{"compound": "CsIBr₂", "space_group": "R3̄m, #166", "method": "vdW-DF3-opt1", "theoretical band gap [eV]": 1.61}